Relaxed structures from a DFT study of these cases:
- an N vacancy with added F near the interface of h-BN on monolayer WSe2
- an N vacancy near the interface of h-BN on monolayer WSe2

They can include metastable forms and reference structures, such as a clean host or a free molecule. Learned potentials proposed many of the starting structures, and made any amorphous part.

A periodic cell (B84FN83Se32W16), relaxed in r2SCAN+rVV10:
216
Lattice="13.1978 0 0 0 11.4296 0 0 0 16.7688" pbc="T T T"
Se 2.839 0.317 1.525
Se 6.142 0.323 1.53
Se 9.437 0.316 1.534
Se 12.737 0.324 1.53
Se 1.194 3.179 1.525
Se 4.491 3.179 1.522
Se 7.795 3.181 1.532
Se 11.09 3.183 1.53
Se 2.839 6.042 1.526
Se 6.14 6.034 1.533
Se 9.439 6.045 1.542
Se 12.734 6.036 1.534
Se 1.19 8.894 1.529
Se 4.495 8.893 1.529
Se 7.792 8.895 1.539
Se 11.091 8.894 1.539
W 2.843 2.225 3.188
W 6.14 2.228 3.19
W 9.444 2.224 3.192
W 12.743 2.229 3.191
W 1.192 5.084 3.192
W 4.487 5.082 3.189
W 7.792 5.085 3.2
W 11.087 5.086 3.2
W 2.842 7.945 3.192
W 6.141 7.941 3.197
W 9.442 7.946 3.205
W 12.742 7.941 3.199
W 1.191 10.799 3.193
W 4.491 10.799 3.193
W 7.788 10.8 3.2
W 11.091 10.8 3.199
Se 2.838 0.321 4.856
Se 6.137 0.328 4.859
Se 9.438 0.322 4.862
Se 12.742 0.328 4.858
Se 1.197 3.178 4.854
Se 4.489 3.179 4.854
Se 7.793 3.173 4.852
Se 11.093 3.177 4.855
Se 2.84 6.04 4.854
Se 6.13 6.031 4.854
Se 9.44 6.042 4.87
Se 12.739 6.033 4.86
Se 1.194 8.897 4.86
Se 4.491 8.895 4.859
Se 7.787 8.895 4.868
Se 11.095 8.895 4.867
B 9.953 4.501 8.006
B 7.96 5.182 8.03
N 9.645 3.106 8.119
N 7.336 3.898 8.145
N 11.428 4.794 8.11
N 6.99 6.316 8.148
B 10.61 2.039 8.218
N 12.015 2.325 8.22
B 8.246 2.792 8.17
B 5.917 3.643 8.218
B 12.429 3.704 8.189
N 0.673 3.956 8.25
N 4.99 4.738 8.217
B 5.526 6.076 8.201
B 12.002 6.124 8.242
N 4.55 7.165 8.248
B 2.14 0.404 8.294
B 8.74 0.386 8.273
N 3.555 0.663 8.319
N 10.15 0.678 8.294
B 6.368 1.186 8.292
B 12.974 1.237 8.273
N 1.19 1.499 8.273
N 7.781 1.452 8.257
B 4.015 2.026 8.294
N 5.435 2.286 8.277
B 1.64 2.866 8.268
N 3.069 3.123 8.274
B 3.561 4.477 8.262
B 1.183 5.301 8.265
N 2.612 5.561 8.285
N 0.234 6.385 8.262
B 3.115 6.91 8.273
N 11.116 7.245 8.348
B 0.734 7.742 8.269
B 7.374 7.711 8.262
N 2.159 8.001 8.277
B 4.993 8.534 8.269
B 11.593 8.596 8.284
N 6.411 8.796 8.269
N 13.003 8.849 8.254
B 2.623 9.367 8.286
B 9.23 9.398 8.289
N 4.04 9.626 8.303
N 10.641 9.675 8.314
B 0.268 10.21 8.282
B 6.862 10.168 8.293
N 1.682 10.468 8.282
N 8.272 10.461 8.264
B 4.496 10.992 8.323
B 11.105 11.032 8.312
N 5.91 11.254 8.33
N 12.517 11.302 8.311
N 8.768 8.042 8.359
B 9.754 7.086 8.717
F 9.459 6.187 9.684
N 2.167 0.465 11.547
B 3.582 0.737 11.55
N 4.054 2.099 11.549
N 8.767 0.465 11.618
B 10.181 0.74 11.623
N 6.411 1.282 11.583
N 13.007 1.283 11.573
B 1.224 1.555 11.556
B 7.825 1.556 11.618
N 10.65 2.102 11.637
B 5.469 2.372 11.578
B 12.064 2.373 11.617
N 1.694 2.916 11.553
B 3.11 3.188 11.551
N 5.942 3.733 11.616
N 12.534 3.734 11.642
B 0.75 4.005 11.592
N 3.582 4.548 11.559
B 4.998 4.82 11.604
N 1.221 5.365 11.59
B 2.637 5.636 11.569
N 5.471 6.18 11.639
N 3.111 6.996 11.568
B 4.527 7.267 11.598
N 0.751 7.813 11.617
B 2.167 8.084 11.577
N 5 8.628 11.598
B 13.006 8.9 11.644
N 2.639 9.445 11.561
B 4.055 9.716 11.569
N 0.281 10.261 11.586
N 6.883 10.26 11.628
B 1.696 10.533 11.562
N 4.526 11.078 11.562
N 11.123 11.079 11.627
B 5.941 11.35 11.585
B 12.536 11.351 11.594
N 8.296 2.917 11.677
B 9.71 3.192 11.724
B 7.355 4.008 11.714
B 0.276 6.453 11.653
N 11.593 8.629 11.742
B 6.415 8.898 11.66
N 9.239 9.445 11.748
B 10.652 9.719 11.712
B 8.297 10.532 11.659
B 11.59 4.82 11.762
N 7.824 5.363 11.848
N 12.062 6.182 11.768
B 6.885 6.45 11.759
N 7.357 7.812 11.77
N 10.18 4.547 11.856
B 9.239 5.641 11.939
B 11.119 7.271 11.871
B 8.771 8.084 11.873
N 9.713 7.007 12.048
B 2.174 0.454 14.843
N 3.589 0.727 14.826
B 4.059 2.087 14.846
N 3.116 3.175 14.848
N 2.645 5.624 14.837
N 4.059 9.707 14.85
B 4.531 11.068 14.837
N 5.945 11.339 14.849
B 8.773 0.454 14.915
N 10.187 0.726 14.894
B 6.416 1.269 14.876
B 13.015 1.269 14.863
N 1.231 1.542 14.852
N 7.829 1.542 14.911
B 10.658 2.086 14.913
N 5.474 2.358 14.871
N 12.073 2.358 14.899
B 1.702 2.904 14.852
B 8.3 2.903 14.929
N 9.715 3.174 14.948
B 5.945 3.72 14.897
B 12.544 3.72 14.912
N 0.759 3.993 14.866
N 7.358 3.992 14.923
B 3.587 4.536 14.856
N 5.002 4.809 14.892
B 1.232 5.353 14.864
B 7.83 5.352 14.943
B 5.474 6.169 14.907
N 0.29 6.442 14.902
N 6.888 6.442 14.937
B 3.117 6.984 14.864
N 4.531 7.257 14.89
B 0.76 7.802 14.896
N 2.175 8.074 14.873
B 5.002 8.618 14.889
N 6.415 8.89 14.926
N 13.015 8.89 14.913
B 2.646 9.435 14.861
N 10.658 9.707 14.932
B 0.288 10.251 14.873
B 6.886 10.251 14.907
N 1.702 10.523 14.86
N 8.3 10.523 14.939
B 11.13 11.067 14.888
N 12.543 11.338 14.851
B 10.187 4.535 14.964
N 11.602 4.808 14.966
N 9.244 5.623 14.969
B 12.074 6.169 14.96
B 9.716 6.984 14.989
N 11.131 7.257 14.998
B 7.359 7.802 14.958
N 8.773 8.074 14.998
B 11.601 8.618 14.951
B 9.244 9.434 14.962

A periodic cell (B84FN83Se32W16, charge +1, net moment 1 μB), relaxed in r2SCAN+rVV10:
216
Lattice="13.1978 0 0 0 11.4296 0 0 0 16.7688" pbc="T T T"
Se 12.932 0.95 1.522
Se 3.026 0.959 1.537
Se 6.32 0.954 1.528
Se 9.623 0.961 1.524
Se 1.396 3.828 1.522
Se 4.669 3.822 1.531
Se 7.974 3.821 1.52
Se 11.278 3.815 1.518
Se 3.029 6.679 1.546
Se 6.319 6.681 1.537
Se 9.624 6.682 1.522
Se 12.929 6.681 1.53
Se 1.383 9.526 1.541
Se 4.676 9.531 1.544
Se 7.962 9.537 1.526
Se 11.292 9.539 1.52
W 1.378 0.005 3.203
W 4.678 0.01 3.206
W 7.976 0.01 3.197
W 11.275 0.008 3.193
W 3.028 2.865 3.202
W 6.319 2.861 3.185
W 9.623 2.864 3.186
W 12.95 2.86 3.173
W 1.374 5.724 3.205
W 4.679 5.723 3.21
W 7.975 5.725 3.194
W 11.279 5.727 3.187
W 3.03 8.579 3.215
W 6.326 8.58 3.209
W 9.631 8.603 3.176
W 12.927 8.58 3.204
Se 7.958 3.806 4.843
Se 11.305 3.798 4.819
Se 9.627 6.716 4.83
Se 3.023 0.962 4.873
Se 6.329 0.966 4.867
Se 9.626 0.966 4.863
Se 12.924 0.966 4.859
Se 1.377 3.815 4.868
Se 4.679 3.811 4.87
Se 3.025 6.671 4.879
Se 6.332 6.674 4.879
Se 12.915 6.674 4.873
Se 1.373 9.532 4.878
Se 4.682 9.536 4.88
Se 7.983 9.536 4.865
Se 11.274 9.539 4.865
F 9.682 4.842 6.835
B 10.255 4.181 7.878
N 9.69 2.936 8.268
N 11.564 4.559 8.282
B 2.118 0.245 8.371
B 8.712 0.265 8.418
N 3.537 0.544 8.372
N 10.131 0.499 8.442
B 12.965 1.037 8.383
B 6.371 1.106 8.393
N 1.18 1.329 8.369
N 7.785 1.378 8.401
B 10.619 1.846 8.389
B 4.03 1.911 8.375
N 12.03 2.123 8.379
N 5.455 2.213 8.387
B 1.66 2.691 8.391
B 8.274 2.742 8.384
N 3.074 2.983 8.366
B 12.508 3.481 8.391
B 5.955 3.587 8.439
N 0.714 3.773 8.427
B 3.542 4.346 8.388
N 4.964 4.634 8.422
B 1.162 5.141 8.405
N 2.581 5.424 8.376
B 11.969 5.929 8.394
B 5.413 5.994 8.437
N 0.194 6.217 8.414
B 3.043 6.788 8.371
N 4.459 7.073 8.375
B 0.669 7.577 8.395
N 2.088 7.866 8.365
B 11.468 8.342 8.448
B 4.916 8.439 8.376
N 12.9 8.641 8.389
N 6.325 8.729 8.386
B 2.565 9.23 8.368
N 3.979 9.523 8.367
B 0.201 10.01 8.381
B 6.814 10.083 8.39
N 1.622 10.31 8.368
N 8.23 10.336 8.415
B 11.062 10.831 8.432
B 4.468 10.885 8.372
N 12.475 11.107 8.388
N 5.883 11.174 8.371
N 7.404 3.903 8.489
N 6.824 6.286 8.517
N 10.944 6.957 8.488
B 7.253 7.653 8.479
N 8.667 7.877 8.513
B 9.16 9.232 8.461
N 10.572 9.47 8.453
B 7.883 5.319 8.591
B 9.472 6.689 8.588
N 2.108 0.261 11.631
B 3.522 0.534 11.634
B 10.121 0.534 11.645
N 6.351 1.078 11.645
N 12.949 1.078 11.632
B 1.166 1.35 11.632
B 7.765 1.351 11.647
N 3.994 1.894 11.637
N 10.592 1.895 11.632
B 5.408 2.167 11.645
B 12.007 2.167 11.63
N 1.637 2.711 11.633
N 8.236 2.711 11.646
B 3.051 2.983 11.639
B 9.65 2.984 11.638
N 12.478 3.527 11.627
B 0.694 3.799 11.633
N 3.522 4.343 11.645
N 10.121 4.344 11.643
B 11.534 4.616 11.637
N 1.166 5.16 11.638
B 2.579 5.432 11.643
N 12.006 5.976 11.645
B 0.223 6.248 11.642
N 3.051 6.793 11.645
N 0.694 7.609 11.643
B 2.108 7.881 11.641
B 12.949 8.697 11.648
N 2.58 9.242 11.636
B 3.994 9.514 11.641
N 0.223 10.058 11.641
B 1.637 10.33 11.635
N 4.465 10.875 11.637
B 5.879 11.147 11.645
B 12.478 11.147 11.642
N 8.707 0.262 11.651
N 5.879 3.527 11.653
B 7.293 3.799 11.657
B 4.936 4.616 11.655
N 7.764 5.161 11.671
B 9.179 5.432 11.661
N 5.407 5.977 11.664
B 6.821 6.249 11.674
N 9.65 6.793 11.674
B 4.465 7.065 11.654
B 11.064 7.065 11.66
N 7.293 7.61 11.676
B 8.707 7.882 11.677
N 4.936 8.426 11.651
N 11.535 8.425 11.66
B 6.35 8.698 11.663
N 9.178 9.242 11.671
B 10.593 9.514 11.663
N 6.822 10.059 11.656
B 8.236 10.331 11.661
N 11.064 10.875 11.65
B 2.112 0.258 14.88
B 8.711 0.258 14.884
N 3.527 0.529 14.877
N 10.126 0.529 14.876
B 6.354 1.074 14.9
B 12.953 1.074 14.892
N 1.169 1.346 14.896
N 7.768 1.346 14.903
B 3.997 1.89 14.895
B 10.596 1.89 14.891
N 5.411 2.163 14.904
N 12.01 2.163 14.895
B 1.64 2.707 14.89
B 8.239 2.707 14.895
N 3.055 2.979 14.91
N 9.653 2.979 14.909
B 5.883 3.524 14.886
B 12.481 3.524 14.877
N 0.697 3.795 14.873
N 7.296 3.795 14.88
B 3.526 4.34 14.898
B 10.125 4.34 14.895
N 4.94 4.613 14.888
N 11.539 4.613 14.88
B 1.169 5.156 14.878
B 7.768 5.156 14.886
N 2.583 5.428 14.901
N 9.182 5.428 14.903
B 5.412 5.973 14.891
B 12.011 5.973 14.882
N 0.227 6.244 14.877
N 6.826 6.244 14.889
B 3.055 6.789 14.902
B 9.654 6.789 14.905
N 4.469 7.061 14.91
N 11.068 7.061 14.906
B 0.698 7.605 14.897
B 7.297 7.605 14.907
N 2.112 7.878 14.906
N 8.711 7.878 14.913
B 4.939 8.422 14.904
B 11.539 8.422 14.898
N 6.354 8.694 14.923
N 12.953 8.694 14.914
B 2.583 9.239 14.887
B 9.182 9.239 14.891
N 3.997 9.51 14.883
N 10.595 9.51 14.882
B 0.227 10.055 14.896
B 6.826 10.055 14.904
N 1.641 10.328 14.884
N 8.24 10.328 14.89
B 4.468 10.87 14.882
B 11.067 10.87 14.878
N 5.883 11.142 14.902
N 12.482 11.143 14.895

A periodic cell (B84FN83Se32W16, charge +1, net moment 1 μB), relaxed in r2SCAN+rVV10:
216
Lattice="13.1978 0 0 0 11.4296 0 0 0 16.7688" pbc="T T T"
Se 2.721 0.712 1.542
Se 6.02 0.717 1.545
Se 9.316 0.714 1.543
Se 12.619 0.715 1.537
Se 1.078 3.573 1.539
Se 4.372 3.573 1.544
Se 7.671 3.575 1.548
Se 10.967 3.575 1.544
Se 2.722 6.432 1.546
Se 9.316 6.433 1.549
Se 12.616 6.428 1.545
Se 1.073 9.284 1.541
Se 4.376 9.284 1.547
Se 7.669 9.285 1.548
Se 10.97 9.285 1.545
Se 6.02 6.427 1.552
W 2.724 2.618 3.207
W 6.02 2.62 3.21
W 9.318 2.616 3.21
W 12.627 2.618 3.2
W 1.072 5.476 3.208
W 4.369 5.475 3.214
W 7.673 5.478 3.219
W 10.965 5.481 3.214
W 2.723 8.336 3.21
W 6.022 8.333 3.215
W 9.32 8.336 3.213
W 12.622 8.334 3.208
W 1.071 11.19 3.205
W 4.371 11.191 3.21
W 7.669 11.192 3.211
W 10.971 11.194 3.206
Se 2.718 0.712 4.871
Se 6.018 0.717 4.875
Se 9.32 0.711 4.873
Se 12.621 0.718 4.867
Se 1.074 3.569 4.87
Se 4.369 3.569 4.876
Se 7.67 3.567 4.877
Se 10.971 3.57 4.859
Se 2.718 6.433 4.874
Se 6.017 6.428 4.88
Se 9.319 6.433 4.887
Se 12.619 6.432 4.872
Se 1.071 9.288 4.873
Se 4.371 9.287 4.876
Se 7.67 9.288 4.879
Se 10.975 9.29 4.872
B 10.365 4.242 7.588
N 9.769 3.016 7.999
N 11.662 4.652 8.011
B 10.711 1.93 8.194
N 12.118 2.213 8.218
B 8.366 2.778 8.202
B 12.603 3.567 8.21
B 12.104 6.005 8.211
B 2.21 0.321 8.338
B 8.811 0.339 8.305
N 3.625 0.603 8.349
N 10.226 0.588 8.318
B 13.058 1.127 8.3
B 6.456 1.156 8.323
N 1.27 1.407 8.325
N 7.874 1.434 8.287
B 4.097 1.963 8.329
N 5.518 2.247 8.312
B 1.742 2.765 8.341
N 3.155 3.047 8.334
B 5.979 3.602 8.329
N 0.8 3.853 8.344
B 3.616 4.407 8.334
N 5.038 4.688 8.332
B 1.262 5.214 8.331
N 2.674 5.493 8.34
B 5.468 6.054 8.34
N 0.306 6.298 8.316
B 3.132 6.857 8.331
N 4.546 7.14 8.329
N 11.135 7.093 8.343
B 0.781 7.661 8.33
N 2.192 7.942 8.334
B 11.627 8.484 8.344
N 13.032 8.746 8.323
B 2.669 9.305 8.346
B 0.318 10.112 8.332
B 6.913 10.143 8.349
N 1.73 10.39 8.336
N 8.329 10.413 8.332
N 12.578 11.198 8.336
N 7.427 3.889 8.359
N 6.896 6.341 8.409
B 7.362 7.709 8.403
N 8.783 7.973 8.401
B 5.016 8.502 8.354
N 6.435 8.779 8.362
B 9.272 9.343 8.358
N 4.083 9.586 8.37
N 10.685 9.57 8.374
B 4.561 10.947 8.362
B 11.169 10.932 8.35
N 5.979 11.227 8.354
B 7.736 5.24 8.486
B 9.753 6.982 8.469
F 9.146 5.649 8.864
N 2.195 0.333 11.597
N 8.793 0.333 11.593
B 3.608 0.605 11.605
B 10.208 0.605 11.589
N 6.437 1.149 11.598
N 13.036 1.149 11.579
B 1.252 1.421 11.591
B 7.85 1.42 11.598
N 4.08 1.966 11.6
N 10.679 1.966 11.573
B 5.493 2.237 11.606
B 12.094 2.238 11.578
N 1.724 2.782 11.587
N 8.322 2.782 11.592
B 3.137 3.054 11.601
B 9.737 3.053 11.594
N 5.966 3.598 11.604
N 12.564 3.599 11.573
B 0.781 3.871 11.586
B 7.379 3.867 11.615
N 3.609 4.415 11.602
N 10.208 4.415 11.603
B 5.022 4.686 11.616
B 11.623 4.686 11.595
N 1.252 5.231 11.589
N 7.851 5.231 11.613
B 2.666 5.504 11.604
B 9.267 5.501 11.636
N 5.494 6.048 11.618
N 12.093 6.048 11.593
B 0.311 6.32 11.597
B 6.906 6.321 11.634
N 3.138 6.864 11.606
N 9.737 6.864 11.615
B 4.55 7.137 11.62
B 11.154 7.137 11.616
N 0.781 7.681 11.597
N 7.38 7.68 11.625
B 2.195 7.953 11.607
B 8.793 7.955 11.633
N 5.023 8.497 11.616
N 11.622 8.497 11.604
B 6.435 8.771 11.626
B 13.038 8.77 11.604
N 2.666 9.314 11.605
N 9.265 9.313 11.614
B 4.079 9.586 11.614
B 10.68 9.587 11.611
N 0.309 10.13 11.596
N 6.908 10.13 11.612
B 1.724 10.402 11.603
B 8.322 10.403 11.613
N 4.551 10.946 11.607
N 11.15 10.946 11.591
B 5.964 11.219 11.611
B 12.565 11.219 11.593
N 0.779 3.868 14.836
N 7.378 3.868 14.845
N 4.079 9.582 14.848
N 10.678 9.582 14.843
B 11.15 10.943 14.85
B 2.195 0.33 14.868
B 8.794 0.33 14.871
N 3.609 0.602 14.859
N 10.208 0.602 14.855
B 6.436 1.145 14.876
B 13.035 1.145 14.866
N 1.251 1.418 14.87
N 7.85 1.418 14.876
B 4.079 1.962 14.875
B 10.679 1.962 14.869
N 5.494 2.235 14.88
N 12.092 2.235 14.869
B 1.722 2.779 14.861
B 8.321 2.779 14.866
N 3.136 3.05 14.874
N 9.735 3.051 14.871
B 5.965 3.595 14.87
B 12.564 3.595 14.859
B 3.608 4.411 14.873
B 10.207 4.411 14.87
N 5.022 4.684 14.876
N 11.621 4.684 14.867
B 1.251 5.227 14.85
B 7.85 5.227 14.859
N 2.665 5.499 14.86
N 9.264 5.499 14.861
B 5.494 6.045 14.879
B 12.093 6.045 14.87
N 0.309 6.316 14.858
N 6.909 6.317 14.867
B 3.136 6.86 14.878
B 9.736 6.86 14.879
N 4.55 7.133 14.884
N 11.149 7.133 14.877
B 0.78 7.677 14.875
B 7.379 7.677 14.885
N 2.194 7.949 14.881
N 8.793 7.95 14.885
B 5.021 8.494 14.874
B 11.62 8.494 14.867
N 6.436 8.765 14.885
N 13.034 8.765 14.875
B 2.666 9.31 14.869
B 9.265 9.311 14.871
B 0.309 10.126 14.869
B 6.907 10.126 14.878
N 1.723 10.399 14.871
N 8.322 10.399 14.876
B 4.551 10.942 14.857
N 5.965 11.214 14.864
N 12.564 11.214 14.853

A periodic cell (B84FN83Se32W16), relaxed in r2SCAN+rVV10:
216
Lattice="13.1978 0 0 0 11.4296 0 0 0 16.7688" pbc="T T T"
Se 7.383 0.613 1.542
Se 10.69 0.614 1.546
Se 5.727 3.476 1.538
Se 9.039 3.474 1.533
Se 12.345 3.477 1.543
Se 0.795 6.343 1.549
Se 4.076 6.343 1.545
Se 7.382 6.339 1.533
Se 10.692 6.34 1.535
Se 5.728 9.2 1.544
Se 9.037 9.201 1.537
Se 12.348 9.2 1.548
Se 0.79 0.624 1.56
Se 4.081 0.622 1.557
Se 2.437 3.479 1.557
Se 2.436 9.201 1.558
W 0.788 2.529 3.222
W 4.088 2.528 3.219
W 7.383 2.521 3.195
W 10.692 2.521 3.2
W 2.439 5.386 3.219
W 5.728 5.384 3.195
W 9.039 5.384 3.195
W 12.343 5.385 3.201
W 0.79 8.243 3.221
W 4.087 8.244 3.217
W 7.384 8.25 3.195
W 10.691 8.249 3.199
W 2.437 11.101 3.227
W 5.736 11.099 3.216
W 9.036 11.098 3.21
W 12.338 11.099 3.22
Se 9.036 3.462 4.842
Se 7.372 6.345 4.836
Se 10.7 6.346 4.845
Se 0.784 0.625 4.89
Se 4.09 0.625 4.887
Se 7.388 0.626 4.876
Se 10.682 0.624 4.878
Se 2.439 3.481 4.887
Se 5.745 3.485 4.872
Se 12.328 3.486 4.878
Se 0.784 6.335 4.882
Se 4.092 6.336 4.879
Se 2.438 9.194 4.888
Se 5.744 9.193 4.878
Se 9.035 9.189 4.872
Se 12.331 9.193 4.883
F 9.063 5.401 6.909
B 8.228 5.228 7.96
N 7.893 3.894 8.338
B 2.74 0.374 8.378
N 4.157 0.635 8.409
B 0.371 1.202 8.4
B 6.997 1.182 8.427
N 1.79 1.464 8.377
N 8.415 1.467 8.444
B 4.622 1.993 8.414
N 6.036 2.258 8.44
N 12.628 2.303 8.446
B 2.264 2.822 8.383
B 8.871 2.849 8.432
N 3.679 3.085 8.387
B 6.489 3.618 8.418
N 1.327 3.918 8.403
B 4.148 4.445 8.394
N 5.555 4.714 8.408
B 1.812 5.273 8.411
N 3.218 5.542 8.39
B 6.022 6.076 8.428
N 7.431 6.338 8.369
N 0.887 6.372 8.447
B 3.687 6.905 8.399
N 5.098 7.173 8.431
B 1.344 7.735 8.404
B 7.949 7.674 8.439
N 2.753 8 8.378
B 5.588 8.527 8.408
N 0.391 8.815 8.397
N 7.013 8.782 8.428
B 3.226 9.358 8.37
N 4.644 9.62 8.383
B 7.476 10.148 8.432
B 0.855 10.178 8.376
N 2.272 10.444 8.36
B 5.112 10.981 8.4
B 11.686 11.005 8.441
N 6.532 11.245 8.413
N 13.103 11.268 8.395
B 9.35 0.362 8.46
N 10.752 0.687 8.472
B 11.205 2.081 8.486
N 10.269 3.227 8.534
B 13.109 3.656 8.456
N 12.184 4.763 8.54
B 12.691 6.106 8.516
N 11.727 7.167 8.544
N 9.384 7.865 8.534
B 12.176 8.54 8.463
B 9.829 9.281 8.486
N 11.228 9.622 8.464
N 8.893 10.404 8.454
B 10.759 4.643 8.629
B 10.362 6.74 8.631
N 2.753 0.372 11.649
B 4.167 0.645 11.649
N 4.638 2.005 11.649
N 6.524 3.638 11.649
N 4.167 4.454 11.648
B 5.581 4.727 11.646
N 6.053 6.087 11.646
B 5.11 7.176 11.649
N 3.224 9.353 11.648
B 4.638 9.625 11.65
N 9.351 0.372 11.678
B 10.765 0.644 11.682
N 0.396 1.189 11.667
N 6.995 1.189 11.661
B 1.81 1.461 11.658
B 8.409 1.461 11.671
N 11.237 2.005 11.685
B 6.052 2.277 11.652
B 12.651 2.277 11.681
N 2.281 2.821 11.657
N 8.88 2.822 11.673
B 3.696 3.094 11.651
B 10.294 3.094 11.687
N 13.123 3.638 11.686
B 1.339 3.91 11.671
B 7.938 3.911 11.661
N 10.766 4.454 11.699
B 12.18 4.727 11.698
N 1.81 5.271 11.666
N 8.41 5.271 11.668
B 3.224 5.543 11.654
B 9.822 5.543 11.687
N 12.652 6.087 11.696
B 0.868 6.359 11.678
B 7.467 6.358 11.659
N 3.695 6.904 11.65
N 10.295 6.904 11.7
B 11.709 7.176 11.699
N 1.339 7.72 11.666
N 7.938 7.72 11.669
B 2.753 7.992 11.655
B 9.351 7.992 11.686
N 5.581 8.536 11.652
N 12.18 8.537 11.69
B 0.396 8.809 11.674
B 6.995 8.808 11.663
N 9.823 9.353 11.687
B 11.237 9.625 11.687
N 0.867 10.169 11.661
N 7.466 10.169 11.668
B 2.282 10.442 11.652
B 8.88 10.441 11.678
N 5.11 10.986 11.65
N 11.709 10.986 11.679
B 6.524 11.258 11.66
B 13.122 11.258 11.67
B 2.759 0.367 14.897
B 9.358 0.367 14.902
N 4.173 0.639 14.87
N 10.771 0.639 14.881
B 0.402 1.182 14.916
B 7.001 1.182 14.907
N 1.816 1.455 14.912
N 8.415 1.455 14.912
B 4.644 1.998 14.893
B 11.243 1.998 14.905
N 6.058 2.27 14.902
N 12.657 2.27 14.916
B 2.287 2.816 14.912
B 8.886 2.816 14.913
N 3.702 3.087 14.909
N 10.301 3.087 14.92
B 6.529 3.632 14.904
B 13.128 3.632 14.918
N 1.343 3.904 14.91
N 7.942 3.904 14.903
B 4.173 4.448 14.909
B 10.771 4.448 14.923
N 5.586 4.721 14.904
N 12.185 4.721 14.922
B 1.815 5.265 14.897
B 8.414 5.265 14.894
N 3.229 5.536 14.905
N 9.828 5.536 14.915
B 6.059 6.082 14.89
B 12.657 6.082 14.907
N 0.873 6.353 14.879
N 7.472 6.353 14.868
B 3.701 6.897 14.906
B 10.3 6.897 14.918
N 5.116 7.17 14.903
N 11.715 7.17 14.921
B 1.345 7.713 14.901
B 7.943 7.713 14.898
N 2.759 7.985 14.907
N 9.357 7.985 14.915
B 5.587 8.531 14.906
B 12.185 8.531 14.921
N 0.403 8.802 14.92
N 7.001 8.802 14.912
B 3.229 9.347 14.907
B 9.828 9.347 14.917
N 4.643 9.619 14.9
N 11.242 9.619 14.916
B 0.873 10.163 14.919
B 7.472 10.163 14.914
N 2.287 10.436 14.911
N 8.886 10.436 14.916
B 5.114 10.98 14.89
B 11.713 10.98 14.903
N 6.528 11.251 14.905
N 13.127 11.251 14.916
